{"compound": "In₀.₆₈₇₅Ga₀.₃₁₂₅As₀.₈₁₂₅Sb₀.₁₈₇₅/In₀.₄₃₇₅Al₀.₅₆₂₅As₀.₈₁₂₅Sb₀.₁₈₇₅ (substrate: InP(001))", "method": "HSE06+SOC", "electron barrier from the first layer into the second [eV]": 0.658, "hole barrier from the first layer into the second [eV]": 0.356, "calculated first layer's gap [eV]": 0.301, "calculated second layer's gap [eV]": 1.32}
{"compound": "In0.125Ga0.875As/AlAs0.6875P0.3125 on GaAs(001)", "method": "HSE06+SOC", "electron barrier from the first layer into the second [eV]": 0.108, "hole barrier from the first layer into the second [eV]": 0.733, "calculated first layer's gap [eV]": 1.09, "calculated second layer's gap [eV]": 1.93}
{"compound": "ZnCdSe (Zn fraction 0.4375)/Hg₀.₃₁₂₅Cd₀.₀₆₂₅Mg₀.₆₂₅S₀.₈₇₅Se₀.₁₂₅ (substrate: InP(001))", "method": "HSE06+SOC", "electron barrier from the first layer into the second [eV]": 0.0911, "hole barrier from the first layer into the second [eV]": 0.526, "calculated first layer's gap [eV]": 1.68, "calculated second layer's gap [eV]": 2.30}
{"compound": "InP/In₀.₃₇₅Ga₀.₆₂₅As₀.₉₃₇₅P₀.₀₆₂₅ (substrate: In₀.₃₇₅Ga₀.₆₂₅As(001))", "method": "HSE06+SOC", "electron barrier from the first layer into the second [eV]": -0.223, "hole barrier from the first layer into the second [eV]": -0.390, "calculated first layer's gap [eV]": 1.40, "calculated second layer's gap [eV]": 0.790}
{"compound": "In₀.₂₅Al₀.₆₈₇₅Ga₀.₀₆₂₅As₀.₇₅P₀.₂₅/In₀.₀₆₂₅Al₀.₆₂₅Ga₀.₃₁₂₅As (substrate: In₀.₅₆₂₅Al₀.₄₃₇₅P(001))", "method": "HSE06+SOC", "electron barrier from the first layer into the second [eV]": 0.0902, "hole barrier from the first layer into the second [eV]": -0.120, "calculated first layer's gap [eV]": 1.95, "calculated second layer's gap [eV]": 1.92}
{"compound": "In₀.₁₈₇₅Al₀.₀₆₂₅Ga₀.₇₅As/In₀.₁₂₅Ga₀.₈₇₅As₀.₇₅Sb₀.₂₅ (substrate: GaAs(001))", "method": "HSE06+SOC", "electron barrier from the first layer into the second [eV]": 0.0559, "hole barrier from the first layer into the second [eV]": -0.424, "calculated first layer's gap [eV]": 1.12, "calculated second layer's gap [eV]": 0.754}
{"compound": "GaAs/In₀.₃₇₅Ga₀.₆₂₅As₀.₃₁₂₅P₀.₆₈₇₅ (substrate: GaAs(001))", "method": "HSE06+SOC", "electron barrier from the first layer into the second [eV]": 0.0482, "hole barrier from the first layer into the second [eV]": 0.258, "calculated first layer's gap [eV]": 1.30, "calculated second layer's gap [eV]": 1.61}
{"compound": "InAsP (P fraction 0.375)/InAsP (P fraction 0.875) (substrate: InP(001))", "method": "HSE06+SOC", "electron barrier from the first layer into the second [eV]": 0.235, "hole barrier from the first layer into the second [eV]": 0.303, "calculated first layer's gap [eV]": 0.697, "calculated second layer's gap [eV]": 1.23}
{"compound": "GaP/InGaP (In fraction 0.3125) (substrate: GaP(001))", "method": "HSE06+SOC", "electron barrier from the first layer into the second [eV]": -0.0832, "hole barrier from the first layer into the second [eV]": -0.158, "calculated first layer's gap [eV]": 2.22, "calculated second layer's gap [eV]": 1.98}
{"compound": "BaHf₀.₂₅Sn₀.₇₅O₃/BaZrO₃ (substrate: BaSnO₃(001))", "method": "a dielectric-dependent hybrid+SOC", "remark": "this method failed a lab check: barrier for electrons", "electron barrier from the first layer into the second [eV]": 0.817}
{"compound": "AlAs0.8125Sb0.1875/GaAs on AlAs0.8125Sb0.1875(001)", "method": "HSE06+SOC", "electron barrier from the first layer into the second [eV]": -0.255, "hole barrier from the first layer into the second [eV]": -0.364, "calculated first layer's gap [eV]": 1.65, "calculated second layer's gap [eV]": 1.03}
{"compound": "SiGe (Ge fraction 0.96875)/SiGe (Ge fraction 0.8125) (substrate: Ge(001))", "method": "HSE06+SOC", "electron barrier from the first layer into the second [eV]": -0.00506, "hole barrier from the first layer into the second [eV]": 0.0961, "calculated first layer's gap [eV]": 0.733, "calculated second layer's gap [eV]": 0.824}
{"compound": "In0.1875Ga0.8125As0.1875P0.8125/Al0.875Ga0.125As0.8125P0.1875 on GaAs(001)", "method": "HSE06+SOC", "electron barrier from the first layer into the second [eV]": -0.180, "hole barrier from the first layer into the second [eV]": 0.263, "calculated first layer's gap [eV]": 1.87, "calculated second layer's gap [eV]": 1.95}
{"compound": "ZnCdSe (Zn fraction 0.4375)/ZnMgSe (Zn fraction 0.25) (substrate: Zn₀.₃₇₅Cd₀.₆₂₅Se(001))", "method": "HSE06+SOC", "electron barrier from the first layer into the second [eV]": 0.811, "hole barrier from the first layer into the second [eV]": 0.574, "calculated first layer's gap [eV]": 1.67, "calculated second layer's gap [eV]": 3.05}
{"compound": "Ge/In₀.₁₂₅Al₀.₈₇₅P₀.₈₁₂₅Sb₀.₁₈₇₅ (substrate: GaAs(110))", "method": "HSE06+SOC", "remark": "this method failed a lab check: barrier for electrons", "electron barrier from the first layer into the second [eV]": -0.0663}
{"compound": "GaAsSb (Sb fraction 0.875)/Al₀.₃₁₂₅Ga₀.₆₈₇₅As₀.₁₂₅Sb₀.₈₇₅ (substrate: InAs(001))", "method": "HSE06+SOC", "electron barrier from the first layer into the second [eV]": 0.274, "hole barrier from the first layer into the second [eV]": 0.156, "calculated first layer's gap [eV]": 0.487, "calculated second layer's gap [eV]": 0.918}